Simulation summary

* cyclo[CH2CHCHCHCHCHCHCH]/θ-CuAl2(001) (Al-terminated): optB88-vdW//rev-vdW-DF2 (remark: the same calculation in rev-vdW-DF2 missed its lab check) E_f (vs. CH4(g), H2(g)) 7.85 eV
* cubic ZrN [Fm-3m], under (001)[110] shear, all other stress components relaxed: DFT (r2SCAN) ε⊥ (normal to the slip plane) at shear strain γ = 1.4% 0.0 %, ε⊥ (normal to the slip plane) at shear strain γ = 3.5% 0.0 %, ε⊥ (normal to the slip plane) at shear strain γ = 7% 0.0 %, ε⊥ (normal to the slip plane) at shear strain γ = 10.5% 0.2 %, ε⊥ (normal to the slip plane) at shear strain γ = 14% 0.4 %, ε⊥ (normal to the slip plane) at shear strain γ = 17.5% 0.8 %
* one W atom on free-standing monolayer h-BN with a four-atom hole (one N and its three neighbours) whose 6 rim atoms are replaced by O, at the transition state for passing through: r²SCAN+rVV10 d⊥ from the sheet mid-plane 0.00 angstrom, Bader charge on the W atom 0.28 e, Hirshfeld magnetic moment of W 3.69 Bohr magnetons, total spin moment M_tot 4 Bohr magnetons, minimum W–O separation 2.57 angstrom, minimum W–B separation 2.96 angstrom
* gas-phase dissociation AlCl3(py)⁻ → AlCl2(py)⁻ (as loosely held pieces) + Cl, py: pyridine: ωB97M-V//ωB97X-D3(BJ) (remark: not checked against measurements; a ground state's spin is unsure) E_diss at 0 K 5.32 eV